r2SCAN+rVV10 gives HgBS (space group P-3m1, No. 164) a plasma energy along the b direction of 3.92 eV, a c-axis plasma frequency of 0.04 eV and a largest principal plasma frequency of 3.92 eV.